| Compound | Space group | System | Functional | Remark | Result |
|---|---|---|---|---|---|
| Al4N3P | P-43m, No. 215 | - | PET-MAD-S 1.6 (machine-learned potential) | - | H_V (empirical estimate) 15.27 GPa; v_L (polycrystal) 10.10 km s⁻¹; polycrystalline transverse sound velocity 5.825 km s⁻¹; θ_D from the mean sound velocity 827.4 K |
| ordered Sn0.25Ge0.75C | Amm2, No. 38 | - | SOGGA11 | - | Γ-point frequency of the computational cell's topmost phonon branch 792.1 1/cm; alloy formation enthalpy from the P42/mnm parent compounds GeC and SnC 48.53 meV/atom |
| Ce3YO | Pm-3m | at 0.5 GPa | r2SCAN | without LO-TO splitting | maximum zone-center phonon frequency (no LO-TO splitting) 345 1/cm |
| Au4LaCa | Imm2, No. 44 | - | PBEsol | - | E_form -0.74 eV/atom |